Calculated properties

CsKSe in F-43m, on the lattice of CsKS | DD-RSH-CAM | calculated direct band gap: 4.506 eV
SrGeF6 (strontium hexafluorogermanate) in R-3, No. 148 | DFT (PBEsol) | calculated direct band gap: 6.352 eV
AlSb (aluminum antimonide) in F-43m, No. 216, strained +2.25% in shear between [110] and [001] | DFT-LDA | calculated direct band gap: 1.406 eV; vs lab value: unstrained AlSb (F-43m): smallest direct gap 2.3 eV (300 K)
AuGaSiSe4 in I-4, No. 82 | PBEsol+U | calculated direct band gap: 1.095 eV
Cs2RbAsF6 in Fm-3m, No. 225, +1.6% uniaxial strain parallel to [110] | hybrid DFT (HSE06) | calculated direct band gap: 5.829 eV | total energy per atom referenced to zero strain: 0.388 meV atom⁻¹ | axial stress under uniaxial loading (tensile positive): 0.359 GPa
BiSeCl in P63mc, on the lattice of BiTeCl | PBEsol+D3(BJ) | calculated direct band gap: 1.192 eV
BeCd4S5 in I-4, No. 82, under 0.5 GPa | HISS+SOC | calculated direct band gap: 3.072 eV
Zr3GeO8 in C2/m, No. 12 | hybrid DFT (HSE06) | calculated direct band gap: 3.890 eV
In2GaN3 in P-3m1, -0.75% uniaxial strain along [0001] | hybrid DFT (HSE06) | calculated direct band gap: 1.755 eV
CaSn2Te3 in Immm | DFT-LDA | calculated direct band gap: 0.613 eV
Al2S2ClBr in Cm, No. 8, (010) plane strained biaxially by -1.2% | mTASK | calculated direct band gap: 5.343 eV
AgSnGaF6 in P312, at 20 GPa | hybrid DFT (HSE06) | calculated direct band gap: 3.071 eV
GaBNAs in P-6m2, No. 187 | GW (G0W0 from r²SCAN) | calculated direct band gap: 0.599 eV
Rb2PdF3Cl in Amm2, +4.5% shear strain between [001] and [010] | hybrid DFT (HSE06) | calculated direct band gap: 3.799 eV | total energy per atom referenced to zero strain: 1.955 meV atom⁻¹ | shear component of the stress tensor: 0.592 GPa
Al2S3 (aluminium sulfide) in C2/m, No. 12, (001) biaxial strain, ε∥ = -3%, ε⊥ = 0 | HSE06+D3(BJ) | calculated direct band gap: 3.290 eV | total energy per atom referenced to zero strain: 17.92 meV atom⁻¹ | average in-plane stress (tensile positive): -4.714 GPa; vs lab value: unstrained Al2S3 (α, P61): band gap 4.1 eV (300 K)
Cs2ZrBr5I in I4mm, +0.8% biaxial strain in the (100) plane | hybrid DFT (HSE06) | calculated direct band gap: 3.410 eV
rutile tin dioxide | HSE12 | calculated direct band gap: 3.375 eV; vs lab value: band gap 3.5 eV (n-type electrode)
Cd5STe4 in R3m, No. 160, +0.8% uniaxial strain parallel to [1-100] | hybrid DFT (HSE06) | calculated direct band gap: 1.125 eV | total energy per atom referenced to zero strain: 0.282 meV atom⁻¹ | axial stress under uniaxial loading (tensile positive): 0.341 GPa
SeOF2 (seleninyl fluoride) in P21/m, No. 11 | HSE06+D3 | calculated direct band gap: 5.760 eV
BeCuInSe3 in Cm, No. 8 | PBE0 | calculated direct band gap: 2.068 eV
Cd4Zn2SeS3Te2 in C2, No. 5 | revPBE0 | calculated direct band gap: 2.154 eV
NaS (sodium disulfide) in R3m, No. 160 | M06-2X | calculated direct band gap: 4.513 eV
RbAgS in P63/mmc, No. 194 | r²SCAN0 | calculated direct band gap: 2.260 eV
Sr2MgP2 in Cmc21, No. 36 | HISS+SOC | calculated direct band gap: 2.525 eV
MgTlBiCl6 in P312, No. 149, (11-20) plane strained biaxially by -1.2% | r²SCAN+rVV10+SOC | calculated direct band gap: 2.975 eV
Li2ScAlO4 in I-42m | GW (G0W0 from PBEsol) | calculated direct band gap: 7.227 eV
TiSnPtS6 in R3, No. 146 | r²SCAN0 | calculated direct band gap: 2.706 eV
NaHf2N3 in P-3m1, No. 164 | DSH | calculated direct band gap: 4.033 eV
InAu2AsS4 in P1, No. 1 | hybrid DFT (HSE06) | calculated direct band gap: 2.093 eV
Ti4Pt3NiGe4 in R3m | r²SCAN0 | calculated direct band gap: 2.484 eV
B3PAsSb in Cm, No. 8, -0.8% uniaxial strain parallel to [100] | DD-RSH-CAM | calculated direct band gap: 1.644 eV
Ge2SeTe in R3m, No. 160, -1.5% uniaxial strain parallel to [1-100] | r²SCAN0 | calculated direct band gap: 2.051 eV